Relaxed structures from a DFT study of these cases, among others:
- a bilayer of H-WSTe (S-W-Te from the bottom) in AbA BaB stacking; sites lettered from the bottom, anions in capitals
- a bilayer of H-WSTe (S-W-Te from the bottom) in AbA CbC stacking; sites lettered from the bottom, anions in capitals
- a bilayer of H-WSTe (S-W-Te from the bottom) midway between AbA BaB and AbA CbC stacking; sites lettered from the bottom, anions in capitals
- a bilayer of H-WSTe (S-W-Te from the bottom) in AbA AcA stacking; sites lettered from the bottom, anions in capitals
- a bilayer of H-WSTe (S-W-Te from the bottom) sliding from AbA BaB to AbA CbC stacking; sites lettered from the bottom, anions in capitals
- a bilayer of H-WSTe (S-W-Te from the bottom) with its upper layer shifted 1/6 of the cell's long diagonal from AbA AcA stacking; sites lettered from the bottom, anions in capitals
- a bilayer of H-WSTe (S-W-Te from the bottom) with its upper layer shifted 5/12 of the cell's long diagonal from AbA AcA stacking; sites lettered from the bottom, anions in capitals
- a bilayer of H-WSTe (S-W-Te from the bottom) with its upper layer shifted 7/12 of the cell's long diagonal from AbA AcA stacking; sites lettered from the bottom, anions in capitals

They can include metastable forms, forms that only their symmetry keeps from distorting, and reference structures, such as a clean host or a free molecule. Many lattices were held, and may come from another functional.

A free-standing sheet (2 S, 2 Te and 2 W atoms), relaxed in r2SCAN+rVV10:
6
Lattice="2.9011 -1.675 0 2.9011 1.675 0 0 0 24" pbc="T T F"
S 0 0 6.674
W 1.934 0 8.15
Te 0 0 10.047
S 0 0 13.954
W 3.868 0 15.431
Te 0 0 17.326

A free-standing sheet (2 S, 2 Te and 2 W atoms), relaxed in r2SCAN+rVV10 with the layers' lateral shift held:
6
Lattice="2.9011 -1.675 0 2.9011 1.675 0 0 0 24" pbc="T T F"
S 0.003 0 6.794
W 1.935 0 8.27
Te 5.799 0 10.167
S 0.97 0 13.834
W 4.835 0 15.311
Te 0.964 0 17.206

A free-standing sheet (2 S, 2 Te and 2 W atoms), relaxed in r2SCAN+rVV10:
6
Lattice="2.9011 -1.675 0 2.9011 1.675 0 0 0 24" pbc="T T F"
S 0 0 6.961
W 1.934 0 8.438
Te 0 0 10.335
S 1.934 0 13.665
W 0 0 15.144
Te 1.934 0 17.039

A free-standing sheet (2 S, 2 Te and 2 W atoms), relaxed in r2SCAN+rVV10 with the layers' lateral shift held:
6
Lattice="2.9011 -1.675 0 2.9011 1.675 0 0 0 24" pbc="T T F"
S 5.801 0 6.931
W 1.934 0 8.408
Te 0.001 0 10.306
S 2.416 0 13.695
W 0.483 0 15.174
Te 2.42 0 17.068

A free-standing sheet (2 S, 2 Te and 2 W atoms), relaxed in r2SCAN+rVV10 with the layers' lateral shift held:
6
Lattice="2.9011 -1.675 0 2.9011 1.675 0 0 0 24" pbc="T T F"
S 5.802 0 6.889
W 1.934 0 8.366
Te 0 0 10.263
S 2.9 0 13.738
W 0.967 0 15.216
Te 2.902 0 17.111

A free-standing sheet (2 S, 2 Te and 2 W atoms), relaxed in r2SCAN+rVV10 with the layers' lateral shift held:
6
Lattice="2.9011 -1.675 0 2.9011 1.675 0 0 0 24" pbc="T T F"
S 0.001 0 6.887
W 1.934 0 8.364
Te 5.801 0 10.261
S 3.385 0 13.74
W 1.45 0 15.218
Te 3.384 0 17.113

A free-standing sheet (2 S, 2 Te and 2 W atoms), relaxed in r2SCAN+rVV10:
6
Lattice="2.9011 -1.675 0 2.9011 1.675 0 0 0 24" pbc="T T F"
S 0 0 6.905
W 1.934 0 8.382
Te 0 0 10.278
S 3.868 0 13.722
W 1.934 0 15.2
Te 3.868 0 17.095

A free-standing sheet (2 S, 2 Te and 2 W atoms), relaxed in r2SCAN+rVV10 with the layers' lateral shift held:
6
Lattice="2.9011 -1.675 0 2.9011 1.675 0 0 0 24" pbc="T T F"
S 5.8 0 6.78
W 1.934 0 8.257
Te 0.003 0 10.154
S 4.833 0 13.847
W 2.901 0 15.325
Te 4.837 0 17.22

A free-standing sheet (2 S, 2 Te and 2 W atoms), relaxed in rev-vdW-DF2:
6
Lattice="2.8981 -1.6732 0 2.8981 1.6732 0 0 0 25" pbc="T T F"
S 0 0 7.188
W 1.932 0 8.677
Te 0 0 10.594
S 0 0 14.407
W 3.864 0 15.897
Te 0 0 17.812

A free-standing sheet (2 S, 2 Te and 2 W atoms), relaxed in rev-vdW-DF2 with the layers' lateral shift held:
6
Lattice="2.8981 -1.6732 0 2.8981 1.6732 0 0 0 25" pbc="T T F"
S 0.003 0 7.307
W 1.932 0 8.796
Te 5.793 0 10.713
S 0.969 0 14.288
W 4.83 0 15.779
Te 0.963 0 17.693

A free-standing sheet (2 S, 2 Te and 2 W atoms), relaxed in rev-vdW-DF2:
6
Lattice="2.8981 -1.6732 0 2.8981 1.6732 0 0 0 25" pbc="T T F"
S 0 0 7.482
W 1.932 0 8.972
Te 0 0 10.889
S 1.932 0 14.111
W 0 0 15.604
Te 1.932 0 17.517

A free-standing sheet (2 S, 2 Te and 2 W atoms), relaxed in rev-vdW-DF2 with the layers' lateral shift held:
6
Lattice="2.8981 -1.6732 0 2.8981 1.6732 0 0 0 25" pbc="T T F"
S 5.795 0 7.448
W 1.932 0 8.937
Te 0.001 0 10.855
S 2.413 0 14.146
W 0.483 0 15.638
Te 2.417 0 17.552

A free-standing sheet (2 S, 2 Te and 2 W atoms), relaxed in rev-vdW-DF2 with the layers' lateral shift held:
6
Lattice="2.8981 -1.6732 0 2.8981 1.6732 0 0 0 25" pbc="T T F"
S -0.001 0 7.406
W 1.932 0 8.895
Te 0 0 10.812
S 2.897 0 14.189
W 0.966 0 15.68
Te 2.899 0 17.594

A free-standing sheet (2 S, 2 Te and 2 W atoms), relaxed in rev-vdW-DF2 with the layers' lateral shift held:
6
Lattice="2.8981 -1.6732 0 2.8981 1.6732 0 0 0 25" pbc="T T F"
S 0 0 7.405
W 1.932 0 8.894
Te 5.795 0 10.81
S 3.381 0 14.19
W 1.449 0 15.681
Te 3.381 0 17.595

A free-standing sheet (2 S, 2 Te and 2 W atoms), relaxed in rev-vdW-DF2:
6
Lattice="2.8981 -1.6732 0 2.8981 1.6732 0 0 0 25" pbc="T T F"
S 0 0 7.422
W 1.932 0 8.912
Te 0 0 10.827
S 3.864 0 14.173
W 1.932 0 15.663
Te 3.864 0 17.578

A free-standing sheet (2 S, 2 Te and 2 W atoms), relaxed in rev-vdW-DF2 with the layers' lateral shift held:
6
Lattice="2.8981 -1.6732 0 2.8981 1.6732 0 0 0 25" pbc="T T F"
S 5.794 0 7.29
W 1.932 0 8.779
Te 0.003 0 10.695
S 4.828 0 14.306
W 2.898 0 15.796
Te 4.832 0 17.71

A free-standing sheet (2 S, 2 Te and 2 W atoms), relaxed in optB86b-vdW:
6
Lattice="2.8955 -1.6717 0 2.8955 1.6717 0 0 0 25" pbc="T T F"
S 0 0 7.183
W 1.93 0 8.673
Te 0 0 10.59
S 0 0 14.411
W 3.861 0 15.902
Te 0 0 17.817

A free-standing sheet (2 S, 2 Te and 2 W atoms), relaxed in optB86b-vdW with the layers' lateral shift held:
6
Lattice="2.8955 -1.6717 0 2.8955 1.6717 0 0 0 25" pbc="T T F"
S 0.003 0 7.3
W 1.931 0 8.791
Te 5.788 0 10.708
S 0.968 0 14.293
W 4.826 0 15.785
Te 0.962 0 17.7

A free-standing sheet (2 S, 2 Te and 2 W atoms), relaxed in optB86b-vdW:
6
Lattice="2.8955 -1.6717 0 2.8955 1.6717 0 0 0 25" pbc="T T F"
S 0 0 7.476
W 1.93 0 8.966
Te 0 0 10.884
S 1.93 0 14.116
W 0 0 15.61
Te 1.93 0 17.524

A free-standing sheet (2 S, 2 Te and 2 W atoms), relaxed in optB86b-vdW with the layers' lateral shift held:
6
Lattice="2.8955 -1.6717 0 2.8955 1.6717 0 0 0 25" pbc="T T F"
S 5.79 0 7.441
W 1.93 0 8.931
Te 0.001 0 10.849
S 2.411 0 14.152
W 0.482 0 15.645
Te 2.415 0 17.559

A free-standing sheet (2 S, 2 Te and 2 W atoms), relaxed in optB86b-vdW with the layers' lateral shift held:
6
Lattice="2.8955 -1.6717 0 2.8955 1.6717 0 0 0 25" pbc="T T F"
S -0.001 0 7.398
W 1.931 0 8.889
Te 0 0 10.806
S 2.895 0 14.195
W 0.965 0 15.687
Te 2.897 0 17.602

A free-standing sheet (2 S, 2 Te and 2 W atoms), relaxed in optB86b-vdW with the layers' lateral shift held:
6
Lattice="2.8955 -1.6717 0 2.8955 1.6717 0 0 0 25" pbc="T T F"
S 0.001 0 7.397
W 1.931 0 8.887
Te 5.79 0 10.804
S 3.378 0 14.197
W 1.448 0 15.688
Te 3.378 0 17.604

A free-standing sheet (2 S, 2 Te and 2 W atoms), relaxed in optB86b-vdW:
6
Lattice="2.8955 -1.6717 0 2.8955 1.6717 0 0 0 25" pbc="T T F"
S 0 0 7.413
W 1.93 0 8.903
Te 0 0 10.82
S 3.861 0 14.181
W 1.93 0 15.672
Te 3.861 0 17.588

A free-standing sheet (2 S, 2 Te and 2 W atoms), relaxed in optB86b-vdW with the layers' lateral shift held:
6
Lattice="2.8955 -1.6717 0 2.8955 1.6717 0 0 0 25" pbc="T T F"
S 5.789 0 7.283
W 1.93 0 8.773
Te 0.003 0 10.69
S 4.824 0 14.311
W 2.895 0 15.802
Te 4.828 0 17.717

A free-standing sheet (2 S, 2 Te and 2 W atoms), relaxed in LDA:
6
Lattice="2.8576 -1.6499 0 2.8576 1.6499 0 0 0 24" pbc="T T F"
S 0 0 6.721
W 1.905 0 8.195
Te 0 0 10.098
S 0 0 13.903
W 3.81 0 15.378
Te 0 0 17.279

A free-standing sheet (2 S, 2 Te and 2 W atoms), relaxed in LDA with the layers' lateral shift held:
6
Lattice="2.8576 -1.6499 0 2.8576 1.6499 0 0 0 24" pbc="T T F"
S 0.002 0 6.86
W 1.905 0 8.333
Te 5.713 0 10.237
S 0.955 0 13.764
W 4.763 0 15.24
Te 0.95 0 17.141

A free-standing sheet (2 S, 2 Te and 2 W atoms), relaxed in LDA:
6
Lattice="2.8576 -1.6499 0 2.8576 1.6499 0 0 0 24" pbc="T T F"
S 0 0 7.066
W 1.905 0 8.54
Te 0 0 10.445
S 1.905 0 13.555
W 0 0 15.034
Te 1.905 0 16.934

A free-standing sheet (2 S, 2 Te and 2 W atoms), relaxed in LDA with the layers' lateral shift held:
6
Lattice="2.8576 -1.6499 0 2.8576 1.6499 0 0 0 24" pbc="T T F"
S 5.713 0 7.027
W 1.905 0 8.5
Te 0.002 0 10.405
S 2.379 0 13.595
W 0.476 0 15.073
Te 2.384 0 16.974

A free-standing sheet (2 S, 2 Te and 2 W atoms), relaxed in LDA with the layers' lateral shift held:
6
Lattice="2.8576 -1.6499 0 2.8576 1.6499 0 0 0 24" pbc="T T F"
S 5.714 0 6.97
W 1.905 0 8.444
Te 0.001 0 10.348
S 2.856 0 13.652
W 0.952 0 15.129
Te 2.86 0 17.03

A free-standing sheet (2 S, 2 Te and 2 W atoms), relaxed in LDA with the layers' lateral shift held:
6
Lattice="2.8576 -1.6499 0 2.8576 1.6499 0 0 0 24" pbc="T T F"
S 0 0 6.961
W 1.905 0 8.435
Te 0 0 10.338
S 3.334 0 13.662
W 1.429 0 15.138
Te 3.334 0 17.039

A free-standing sheet (2 S, 2 Te and 2 W atoms), relaxed in LDA:
6
Lattice="2.8576 -1.6499 0 2.8576 1.6499 0 0 0 24" pbc="T T F"
S 0 0 6.979
W 1.905 0 8.453
Te 0 0 10.356
S 3.81 0 13.644
W 1.905 0 15.12
Te 3.81 0 17.021

A free-standing sheet (2 S, 2 Te and 2 W atoms), relaxed in LDA with the layers' lateral shift held:
6
Lattice="2.8576 -1.6499 0 2.8576 1.6499 0 0 0 24" pbc="T T F"
S 5.714 0 6.831
W 1.905 0 8.305
Te 0.002 0 10.208
S 4.762 0 13.793
W 2.857 0 15.268
Te 4.764 0 17.169

A free-standing sheet (2 S, 2 Te and 2 W atoms), relaxed in r2SCAN+rVV10 with the layers' lateral shift held:
6
Lattice="2.9011 -1.675 0 2.9011 1.675 0 0 0 24" pbc="T T F"
S 2.901 1.672 6.85
W 1.934 -0.001 8.327
Te 2.901 -1.672 10.224
S 2.901 0.416 13.777
W 0.967 0.419 15.255
Te 2.902 0.422 17.15
